Q: What does HSE give for Co2ZnAl3 [P4/mmm] (remark: doubtful: it includes the strain energy of another functional's geometry)?
A: The E_form is -0.3 eV per atom.

Task: estimate the GGA-PBEsol result for BaPtNiAl5(100) surface [Imm2, orthorhombic] (8.2 Å film).
Answer: surface energy σ 1.3 J/m2

Task: estimate the HSE result for Pt4Pd3Al [Fmmm, orthorhombic].
Answer: calculated band gap 0.0 eV

Q: What does optB88-vdW give for Sc_W in WMoS2Se2 [Pmn2_1, orthorhombic] (1 in 4) (remark: doubtful: it includes the strain energy of another functional's geometry)?
A: The substitution energy is -0.7 eV.

Q: What does r²SCAN give for the (11-20) surface of TaFeGe [P63mc] (6.1 Å film)?
A: The surface energy σ is 2.0 J/m2.

Task: estimate the HSE result for Sn_Si[0] (site 7 of 7) in Sn8Si7C [P1, triclinic] (32-atom cell).
Answer: electronic density of states near the Fermi level (within about 0.4 eV) 0.096 states/eV per atom

Q: What does HSE give for v_Ge[0] (site 2 of 3) in ordered Sn0.5Ge0.5Se [P3m1, trigonal] (36-atom cell, from the pure elements) (remark: doubtful: it includes the strain energy of another functional's geometry)?
A: The E_form is 0.4 eV.

Task: estimate the r²SCAN result for the (110) surface of Zr3GeO [Cmcm] (6.7 Å film).
Answer: electronic density of states near the Fermi level (within about 0.2 eV) 0.807 states/eV per atom

Q: What does HISS give for a neutral He interstitial in CsMg2Zn2As3 [Pmmm] (32-atom cell)?
A: The calculated widest gap in the density of states around E_F is 1.711 eV and the calculated ε(lowest unoccupied) − ε(highest occupied) is 1.711 eV.

Q: What does HSE give for LiInSi2O6 clinopyroxene?
A: The calculated widest gap in the density of states around E_F is 5.705 eV and the calculated ε(lowest unoccupied) − ε(highest occupied) is 5.705 eV.

Task: estimate the HSE06+D3(BJ) result for a sheet of CrTe2I [C2/m] (2 layers).
Answer: ionisation energy 5.6 eV

Q: What does HSE give for MgNi6In5(100) surface [C2/m, monoclinic] (19.6 Å film) (remark: doubtful: it includes the strain energy of another functional's geometry)?
A: The surface energy σ is 1.1 J/m2.

Task: estimate the r²SCAN result for a neutral Pd-on-Pt antisite in CrRhPtPd [Pm] (32-atom cell).
Answer: average outward displacement of the defect's nearest neighbors 0.001 Å and maximum atomic displacement in the host lattice 0.016 Å

Task: estimate the HSE result for P_V (5-fold site) in LiV3O8 [P2_1/m, monoclinic] (1 in 12).
Answer: cell parameter a 6.825 Å, length of lattice vector b 3.540 Å, c-axis length 11.76 Å, average nearest-neighbor distance at the 5-coordinate dopant site 1.652 Å and volumetric strain based on volume per atom 0.228 %

Task: estimate the r2SCAN+rVV10 result for HfSTe [P2/m, monoclinic].
Answer: cell volume per atom 27 A^3/atom

Q: What does HSE give for LaYO3(10-11) surface [P6/mmm, hexagonal] (12.1 Å film)?
A: The EA is 1.2 eV.